amorphous HfO2 with 6.7 OH per nm², F atom (bonded to Ti; accepting an H bond from O; one of 3 alike) of intact adsorbed TiF4, coverage 0.84 per nm² by r²SCAN+rVV10 (remark: one small patch, and a learned potential made the glass; partly dissociated, with a bond stretched by over 18%; a bond of the surface opens) → r(F-Ti) 1.83 angstrom, H-bond distance as acceptor, measured to the H on the donor O 1.74 angstrom, height relative to the topmost heavy atom of the surface before adsorption 0.2 angstrom